Simulation summary

With hybrid DFT (HSE06), we obtain for the C–Zn complex (C(P)–Zn(In)) in zinc blende InP in F-43m, cubic (remark: C_P–Zn_In(+2) can rearrange into a lower defect; the host may rearrange around C_P–Zn_In(+2)) a binding energy (positive if they attract) (C_P(-1) + Zn_In(-1) + 4 h⁺ → C_P–Zn_In(+2)) of 0.28 eV.
Calculations on the Mg–H complex (Mg(Ga)–H(i)) in wurtzite GaN in P63mc, hexagonal with DFT (r2SCAN) yield a binding energy (positive if they attract) (Mg_Ga(-1) + H_i(+1) → Mg_Ga–H_i(0)) of 1.02 eV.
Calculations on Al on C's site next to As on C's site in C in Fd-3m with hybrid DFT (HSE06) yield a binding energy (positive if they attract) (Fermi level at the valence band's top) of 0.30 eV, a binding energy (positive if they attract) (Fermi level at mid-gap) of -0.36 eV, a binding energy (positive if they attract) (Fermi level at the conduction band's bottom) of -0.57 eV and a binding energy (positive if they attract) (between neutral defects) of 3.86 eV.
With hybrid DFT (HSE06), we obtain for the C–Mg complex (C(O)–Mg(Hf)) in monoclinic HfO2 in P21/c, monoclinic (remark: the host may rearrange around C_O–Mg_Hf(+4); C_O–Mg_Hf(+4) may not be converged; the host may rearrange around C_O(+6); C_O(+6) may not be converged) a binding energy (positive if they attract) (C_O(+6) + Mg_Hf(-2) → C_O–Mg_Hf(+4)) of 4.16 eV.